Computed values

| Compound | System | Theory | Remark | Result |
|---|---|---|---|---|
| substitutional Ir at a site 2.1 Å below the Ru(0001) surface | - | rev-vdW-DF2 | this method missed its lab check on pure metals | substitutional formation energy E_form (Ir supplied by solid iridium, Ru removed to solid ruthenium) -0.06 eV; energy of segregation from the corresponding site 4.2 Å deep to this site (negative if favorable) 0.17 eV |
| Pd-for-Si substitution at one site 0.3 Å below the Si-terminated C49-TiSi2(021) surface | a shortest, c intermediate, b longest axis | BEEF-vdW on rescaled rev-vdW-DF2 geometries | the same calculation in rev-vdW-DF2 missed its lab check on pure metals; the real surface would probably be partly covered by its own adatoms | substitutional formation energy E_form (Pd supplied by solid palladium, Si removed to solid silicon) -0.44 eV; energy of segregation from the corresponding site 5.1 Å deep to this site (negative if favorable) -0.61 eV |
| Nb_Ta defect 4.2 Å beneath the Si-terminated (10-12) surface of TaSi2 | - | BEEF-vdW on rescaled rev-vdW-DF2 geometries | the same calculation in rev-vdW-DF2 missed its lab check on pure metals | substitutional formation energy E_form (Nb supplied by solid niobium, Ta removed to solid tantalum) -0.22 eV |
| Sc in place of one Si atom 4.6 Å below the Si-terminated NiSi2(111) surface | - | BEEF-vdW on rescaled rev-vdW-DF2 geometries | the same calculation in rev-vdW-DF2 missed its lab check on pure metals | substitutional formation energy E_form (Sc supplied by solid scandium, Si removed to solid silicon) -0.59 eV |
| V-for-Ni substitution in amorphous Ni60Nb40 | unweighted average over sites | r²SCAN | not checked against measurements; a learned potential made the glass; only 2 sites gave a value | substitutional formation energy referenced to bulk V and bulk Ni 0.71 eV |
| Mg substituted for one Mo atom 2.3 Å beneath the Mo/Si-terminated tetragonal MoSi2(110) surface | - | RPBE on rescaled rev-vdW-DF2 geometries | the same calculation in rev-vdW-DF2 missed its lab check on pure metals | substitutional formation energy E_form (Mg supplied by solid magnesium, Mo removed to solid molybdenum) 2.88 eV; energy of segregation from the corresponding site 4.6 Å deep to this site (negative if favorable) -0.30 eV |
| Ir substituting for one Mo atom 2.3 Å beneath the stepped Mo(321) surface | - | BEEF-vdW on rescaled rev-vdW-DF2 geometries | the same calculation in rev-vdW-DF2 missed its lab check on pure metals | substitutional formation energy E_form (Ir supplied by solid iridium, Mo removed to solid molybdenum) 0.62 eV; energy of segregation from the corresponding site 4.0 Å deep to this site (negative if favorable) 0.37 eV |
| substitutional Rh at a site 3.8 Å below the Ir(100) surface | - | RPBE on rescaled rev-vdW-DF2 geometries | the same calculation in rev-vdW-DF2 missed its lab check on pure metals; the real surface reconstructs, unlike this one | substitutional formation energy E_form (Rh supplied by solid rhodium, Ir removed to solid iridium) -0.09 eV |